Simulation summary

According to DFT (PBEsol), CaIrMnSi2 in I-4m2 has a magnetization M of 0.48 Bohr magnetons per atom.

According to DFT (r2SCAN), Y2LuAlO in P4/mmm (at 5 GPa) has a unit-cell edge length a of 4.661 angstrom, a c-axis length of 4.483 angstrom, a ρ_calc of 6.749 g/cm³, an average nearest-neighbour interatomic distance of 2.475 angstrom, a minimum first-shell coordination distance d_min of Lu of 2.241 angstrom and a maximum distance from Lu to its first-shell neighbors of 2.241 angstrom.

According to hybrid DFT (HSE06), Nb5Ga in P2/m, #10 (ε = +1.5% along [100], all other strain components zero) has a DOS within ~0.2 eV of EF of 0.729 states/eV per atom.

At the WC level, KIrS2 in P-3m1, #164 shows a cell volume per atom of 20.0 A^3/atom.